Calculated properties

According to HSE06 on r²SCAN geometries, a Zn atom (bonded to 4 O at 1.88 to 2.15 Å) in amorphous In-Ga-Zn oxide (In:Ga:Zn = 4:2:3) (defect-free, quenched sample 5) (remark: such values missed their lab check; a learned potential made the glass) has a quadrupole coupling C_Q of ⁶⁷Zn of -31.0 MHz.

At the LAK on r²SCAN geometries level, a Zn atom (bonded to 3 O and 1 H; to 5 O without the defect; 1.74 Å from the defect) at an O vacancy holding one H (charge -1; as H on metal; the missing O was bonded to 1 In and 3 Zn; nearest metals Zn at 1.5 Å, Zn at 2.0 Å, Zn at 2.1 Å, In at 2.1 Å and In at 3.5 Å) in amorphous In-Zn-O with In:Zn = 1:3 (remark: such values missed their lab check; a learned potential made the glass; it may ionize in a larger cell; metals trap two of the electrons, and in HSE06 such forms are almost never as stable as charge +1) shows a quadrupole coupling C_Q of ⁶⁷Zn of -15.7 MHz.